PET-MAD-S 1.6 (machine-learned potential) predicts that Sn2PbMg2Se2Te3 (Immm) (remark: doubtful: the cell and its end members may not have kept one structure) has an energy of mixing from Pb3Mg2Se2Te3 and Sn3Mg2Se2Te3 in the Immm structure of 2.812 meV/atom.